Computed values

Task: estimate the r2SCAN+U+rVV10 result for triclinic C10H22MnN4O16P4 [P-1, triclinic].
Answer: minimum Mn–O interatomic distance 2.12 Å